We ran DFT (r2SCAN) on oxygen interstitial near the heterointerface of an amorphous HfO2 film on amorphous SiO2 (3.4 Å into the amorphous HfO2 from interface 2, bonded to 2 O at charge +2, bonded to 4 Hf at charge -2, Fermi level at the VBM of amorphous HfO2, against O2 molecules) (remark: one site in one model; its depth differs with its charge; not checked against measurements) and found that its formation energy (charge +1) is 1.35 eV.
When an atomic Cl adsorbate on the (110)-oriented surface of cubic RuAl [Pm-3m] (unreconstructed, with the step along [1-11], on the vicinal (5 4 -1) surface with terraces 10.9 Å wide, one Cl per 10.3 Å of step, with Cl at the step, bonded to 1 Al of the step's edge and 1 Ru of the step's edge) is calculated with DFT (PBEsol), the height above the unrelaxed step edge (the lower of its 2 distinct values) is 1.63 Å, the height above the unrelaxed step edge (the higher of its 2 distinct values) is 1.67 Å, the offset from the unrelaxed step edge towards the lower terrace is 0.79 Å, the shortest Cl-Al distance (the lower of its 2 distinct values) is 2.27 Å and the shortest Cl-Al distance (the higher of its 2 distinct values) is 2.30 Å.
When the ligand transfer F* + BFCl2 → Cl* + BF2Cl, which hands Cl to a top Li atom (originally bonded to 5 F) on LiF(100) (1.18 nm² cell) is calculated with rev-vdW-DF2//r²SCAN+rVV10 (remark: not checked against measurements), the adsorption energy before reaction (negative if bound) is -0.73 eV, the reaction energy (from the separated reactants to the separated products) is -0.22 eV, the reaction energy (from the separated reactants to the adsorbed products, before desorption) is -0.48 eV and the desorption energy of the gaseous product is 0.26 eV.
When HfO2 (Pbcn, SG 60) with beryllium at 3.12% of cation sites, charge neutrality being kept by oxygen vacancies at 1.56% of oxygen sites (clamped to the polar phase's (111) plane at +2% biaxial strain, in its own lowest orientation, one quasi-random Hf31BeO63 cell) is calculated with HSE06 on r²SCAN+rVV10 geometries (remark: not checked against measurements), the calculated band gap (counting any defect levels) is 5.91 eV.
When an In atom (bonded to 6 O at 2.06 to 2.24 Å) in amorphous phase of In-Ga-Zn-O with 4:1:1 cation stoichiometry (defect-free, quenched sample 6) is calculated with HSE06 on r²SCAN geometries (remark: such values missed their lab check, which had only other elements; a learned potential made the glass), the quadrupole coupling C_Q of ¹¹⁵In is -194 MHz.
When the reaction Cu(hfac)2(g) + 16/3 NH3(g) → Cu(s) + 3 C2H2(g) + 4 CO(g) + 8/3 N2(g) + 12 HF(g) (hfac: hexafluoroacetylacetonate) is calculated with ωB97M-V with measured sublimation enthalpies (remark: this method missed its lab check), the reaction enthalpy at 298 K is 5.29 eV.
We ran harmonic transition-state theory on rev-vdW-DF2 on Al–F bond cleavage in Al(CH3CH(CH2)CH3)F* to give Al(CH3CH(CH2)CH3)* and F* on Al-terminated NiAl(100) (remark: this method missed its lab check on barriers) and found that its log10 of the forward rate constant in s⁻¹ (200 °C) is 8.6, its log10 of the forward rate constant in s⁻¹ (300 °C) is 9.3, its log10 of the forward rate constant in s⁻¹ (400 °C) is 9.8 and its log10 of the backward rate constant in s⁻¹ (300 °C, per site at unit coverages) is 5.8.
We ran rev-vdW-DF2 on the band of the umbrella of CH3 bonded to C (mixed with the wag of CH2 bonded to C and N; one mode per cell) at the reacting site after the step Ge-H* + Hf(NEtMe)4 → Ge-NEtMe* + HfH(NEtMe)3 on H/Ge(100)-(2×1) at 1 ML coverage (one H on each dimerized Ge) (1.3 nm² cell) (remark: the product may have lower forms) and found that its harmonic wavenumber is 1348 cm-1.
When decohesion between adjacent (101) planes in orthorhombic TiSi [Pnma] (FeB-type structure, axes b < c < a, cut between atomic planes 0.38 Å apart, with Ti outermost on both sides) is calculated with DFT (r2SCAN) (remark: not checked against measurements; r2SCAN probably overstates the clean faces' magnetism), the relaxed work of separation (both faces together, in the 1×1 cell) is 4.59 J/m², the rigid work of separation (both faces together, unrelaxed) is 5.17 J/m², the peak traction (in rigid separation) is 31.8 GPa, the opening at the peak traction is 0.6 Å and the rigid work of separation per broken bond is 1.20 eV.
We ran a mean-field microkinetic model on optB88-vdW//rev-vdW-DF2 (worse than guessing on published processes) on thermal ALD of ZrAl3 on Al-terminated D023-ZrAl3(110) from ZrCpCl3, then Al(CH3CH(CH2)CH3)3 (doses: 10 Pa for 2 s then 100 Pa for 10 s, with 5 s purges) (remark: this model missed its lab check; the model has no sink for the precursor's carbon, so any that stays limits growth; the cycles deposit an excess of the co-reactant's metal, with solid C favoured; the co-reactant alone keeps depositing its own metal) and found that its net Al growth per cycle (300 °C) is 11 atoms/nm², its net Zr growth per cycle (300 °C) is 0.00 atoms/nm², its net Al growth per cycle (400 °C) is 190 atoms/nm² and its net Zr growth per cycle (400 °C) is 0.0053 atoms/nm².
When interstitial Cl in β-Ga2O3 [C2/m] is calculated with hybrid DFT (HSE06) (remark: a lower state may be missing; a further charge may be stable; the carriers may be the host's own; a charge may not be stable; this method missed its lab check), the highest stable charge is 3 e.
When Si incorporated on the Y sublattice in cubic Y2O3 (on the Y site with 6 O neighbours at a mean 2.28 Å, net spin 1 μB at charge 0 and 0 μB at charge -1, in a metastable form at charge 0) is calculated with DD-r²SCAN (remark: it has rearranged away from the named sites; one charge is never the lowest (negative U)), the mass-weighted displacement ΔQ between the charge states (0/-1) is 2.41 amu^½ Å and the largest displacement of an atom between the charge states (0/-1) is 0.14 Å.
When Al incorporated on the Si sublattice paired with C incorporated on the Si sublattice in β-Si3N4 [P63/m] (net spin 1 μB at charge 0 and 0 μB at charge -1, in a metastable form at charge 0) is calculated with HISS (remark: such values missed their lab check), the vertical emission energy if radiative (electron capture at charge 0) is 4.23 eV, the vertical photoionization energy (electron release from charge -1) is 6.24 eV, the vertical emission energy if radiative (hole capture at charge -1) is 0.38 eV and the vertical photoionization energy (hole release from charge 0) is 2.39 eV.
When solid Zr(C13H14)(OMe)(Me) (C13H14 has SMILES CC(C)(c1ccc[cH-]1)c1ccc[cH-]1) (molecular crystal, space group P21/c, 4 formula units per primitive cell) is calculated with r²SCAN+rVV10//rev-vdW-DF2 (remark: the same calculation in rev-vdW-DF2 missed its lab check on differences between like compounds), the sublimation enthalpy at 298 K is 111.0 kJ/mol.
When Re incorporated on the Zn sublattice in cubic Zn4SeS3 [P-43m] (an ordered alloy, with chemical potentials relative to the elements of 0 eV for Re and 0 eV for Zn) is calculated with r²SCAN with HSE06 band edges (remark: an unsure finite-size correction; not checked against measurements), the formation energy with Fermi level at valence band top (charge +3) is 1.74 eV.
We ran r²SCAN with half a core hole on an O atom (neighbours Ga at 1.82 Å (which has 4 O), Zn at 1.98 Å (5 O), In at 2.08 Å (5 O)) in a-InGaZnO4 at a low density of 5.24 g/cm³ (defect-free, quenched sample 7, 1 eV broadening, energy scale calibrated to ZnO's measured peak) (remark: not checked against measurements; a learned potential made the glass) and found that its peak cross-section of the O K-edge absorption (1st of 3 peaks) is 0.90 Mb, its peak cross-section of the O K-edge absorption (2nd of 3 peaks) is 0.98 Mb and its peak cross-section of the O K-edge absorption (3rd of 3 peaks) is 0.66 Mb.